First-principles data

| Formula | Case | Theory | Remark | Isotropic HFCC (63Cu) of the atom with the largest spin population, charge state +2 [MHz] |
|---|---|---|---|---|
| Cu on Ga's site with added H near the interface of amorphous SiO2 on amorphous InGaZnO4 | 2.8 Å into the amorphous InGaZnO4 from interface 1 | HSE06 | one site in one model; this method missed its lab check | -119.0 |